Computed values

r2SCAN shifted to the HSE06 gap gives Ca6AsN2Br3 (C2/m, monoclinic) an onset of direct absorption at 1 per μm of 3.08 eV, a calculated onset above band gap of 0.18 eV, an onset of direct absorption at 10 per μm of 3.34 eV, a direct absorption at 589 nm of 0.00 per μm and an efficiency of an ideal solar cell 0.5 μm thick by direct absorption of 4.0 %.
r2SCAN+rVV10 shifted to the HSE06 gap gives C18H18N4O10S2 (P-1, triclinic) an onset of direct absorption at 1 per μm of 3.49 eV, a calculated onset above band gap of 0.05 eV, an onset of direct absorption at 10 per μm of 4.02 eV, a direct absorption at 589 nm of 0.00 per μm and an efficiency of an ideal solar cell 0.5 μm thick by direct absorption of 1.1 %.
r2SCAN+rVV10 shifted to the HSE06 gap predicts that C14H12ClNO (Pc, monoclinic) has an onset of direct absorption at 1 per μm of 3.45 eV, a calculated onset above band gap of 0.11 eV, an onset of direct absorption at 10 per μm of 3.46 eV, a direct absorption at 589 nm of 0.00 per μm and an efficiency of an ideal solar cell 0.5 μm thick by direct absorption of 1.4 %.
r2SCAN shifted to the HSE06 gap gives Na2Cd3Si3O10 (C2/c, monoclinic) an onset of direct absorption at 1 per μm of 4.95 eV, a calculated onset above band gap of 0.70 eV, an onset of direct absorption at 10 per μm of 5.90 eV, a direct absorption at 589 nm of 0.00 per μm and an efficiency of an ideal solar cell 0.5 μm thick by direct absorption of 0.0 %.